First-principles data

compound	space group	system	functional	remark	result
MoY3O6	#148	-	PBEsol+SOC	doubtful	maximum local spin moment 2.335 μ_B; max. abs. orbital moment on a single atom 0.076 μ_B
BaSr2CaSe4	P2/m	-	HSE06	doubtful: it includes the strain energy of another functional's geometry	ΔEf -2.2 eV atom⁻¹
CaBaN4	#5	-	PBEsol	-	volume 15 Å^3/atom
MgHgZn2S4	R3m	-	r2SCAN+rVV10	-	CBM effective mass 0.18 mₑ
Sn3Mo2Sb	#42	-	AM05	-	density of states within about 0.2 eV of the Fermi energy 0.520 states/eV per atom
Hf2Ge	#140	shear strain of +3% between the [001] and [110] directions	TASK	-	density of states within about 0.2 eV of the Fermi energy 0.276 states/eV per atom
RhPdY2	#123	-	BEEF-vdW	-	density of states within about 0.2 eV of the Fermi energy 0.647 states/eV per atom; Fermi-surface average of vF 5.037 10⁵ m/s; ħω_p (directional average) 5.270 eV; free-carrier plasma energy in the c direction 5.531 eV; direction-averaged resistivity scaling figure of merit (ρ0λ) 11.16 10⁻¹⁶ Ω m²; bulk resistivity × MFP, basal plane 11.29 10⁻¹⁶ Ω m²
KSbTe2	#160	-	r2SCAN	-	hole effective mass (harmonic mean over directions) 0.812 mₑ
Sn2ZrHfS8	#12	-	optB88-vdW	-	calculated smallest direct gap 0.358 eV
Al3NAs2	#119	-	HSE06	-	calculated energy gap 1.0 eV
Cd4SSe2Te	#160	biaxial ε∥ = -2%, (10-10) plane	Stillinger-Weber (force field)	-	strain energy 7.404 meV atom⁻¹; mean in-plane normal stress in the tension-positive convention -2.132 GPa
CaZrTi2O7	C2	-	MACE-MPA-0 (machine-learned potential)	-	compression modulus 120 GPa
Sc2GaAlN4	P4/mmm	-	PET-OMAD-S+D3(BJ) (machine-learned potential)	-	softest optical mode frequency at q = 0 (negative if unstable) 138.7 cm-1
Al3CuTi	#107	-	PBEsol	-	volume 15 Å^3/atom
SbAsTe3	#8	-	rVV10	without LO-TO splitting	top zone-centre optical mode 168 cm-1
RuWVTa	#99	uniaxial strain ∥ [110]: -3%	PET-MAD-S 1.6 (machine-learned potential)	-	strain energy 10.75 meV atom⁻¹; longitudinal stress in uniaxial tension (+) or compression (−) -7.535 GPa